1. amorphous Ta3N5, reaction Ta-N + CH3OH → Ta-OCH3 + H-N of one molecule with one Ta-N bond, mean over 3 typical bonds: rev-vdW-DF2 on r²SCAN+rVV10 geometries (remark: the same calculation in r2SCAN+rVV10 missed its lab check on reaction energies; a learned potential made the glass; the search is unsure in glasses with a metal; many such bonds gave no path; at some sites the attacked bond doesn't fully break) ΔE_r with respect to the isolated gas molecule and the empty glass host (exothermic if < 0) 2.45 eV
2. dissociation of adsorbed Al(N(CH3)2)F2 into adsorbed Al(N(CH3)2)F and F on Al/Ru-terminated RuAl(110): RPBE//rev-vdW-DF2 (remark: this method puts whole depositions too far uphill) reaction energy with each species adsorbed separately 0.62 eV